Calculated properties

Lu2Se2S in Fddd by r2SCAN+rVV10 -> difference 1/ε∞ − 1/ε0 behind the cooling 0.0888